{"formula": "Ca2CN2F2", "sg": "P-3m1, no. 164", "xc": "DFT (PBEsol)", "bulk modulus [GPa]": 80}